## Co adatom on pseudomorphic 2 ML Pd/Mo(110)
transition-state theory on PBEsol with r2SCAN+rVV10's prefactor results
remark: not checked against measurements; probably depends on the cell's size; the added element's arrangement is assumed; the prefactor is assumed, and may be tenfold off
exchange rate per path with a surface atom at 25 °C: 5300 s⁻¹
exchange rate per path with a surface atom at 100 °C: 320000 s⁻¹
exchange rate per path with a surface atom at 250 °C: 3.4e+07 s⁻¹
exchange rate per path with a surface atom at 400 °C: 4.5e+08 s⁻¹

## Zr adatom on Ag(100)
transition-state theory on PBEsol with r2SCAN+rVV10's prefactor results
remark: the same calculation in r2SCAN+rVV10 missed its lab check on barriers; the prefactor is assumed, and may be tenfold off
exchange rate per path with a surface atom at 25 °C: 450000 s⁻¹
exchange rate per path with a surface atom at 100 °C: 1.1e+07 s⁻¹
exchange rate per path with a surface atom at 250 °C: 4e+08 s⁻¹
exchange rate per path with a surface atom at 400 °C: 2.9e+09 s⁻¹

## single Cu adatom on Al(111) with 0.25 ML Pd substituted into the top layer
transition-state theory on r2SCAN+rVV10 results
remark: not checked against measurements; the adatom is metastable, as it's lower once it enters or rearranges the surface; a lower route may have been missed; the adatom is partly embedded, or the surface buckles under it; probably depends on the cell's size; the added element's arrangement is assumed; the prefactor is assumed, and may be tenfold off
exchange rate per path with a surface atom at 25 °C: 2.7e+06 s⁻¹
exchange rate per path with a surface atom at 100 °C: 4.9e+07 s⁻¹
exchange rate per path with a surface atom at 250 °C: 1.3e+09 s⁻¹
exchange rate per path with a surface atom at 400 °C: 8.1e+09 s⁻¹

## isolated aluminum adatom on the (111) surface of platinum subjected to 3% tensile biaxial strain
transition-state theory on r2SCAN+rVV10 with PBEsol's prefactor results
remark: not checked against measurements; the slab's magnetism may be an artefact; the prefactor is assumed, and may be tenfold off
exchange rate per path with a surface atom at 25 °C: 12 s⁻¹
exchange rate per path with a surface atom at 100 °C: 2600 s⁻¹
exchange rate per path with a surface atom at 250 °C: 1.2e+06 s⁻¹
exchange rate per path with a surface atom at 400 °C: 3.7e+07 s⁻¹